Calculated properties

| Compound | System | Theory | Hirshfeld spin population of each N(CH₃)₂ group |
|---|---|---|---|
| gaseous Zr(NCO)(NMe2)3⁻ | doublet, anion of: tris(dimethylamido)(isocyanato)zirconium | ωB97X-D3(BJ) | 0.06 |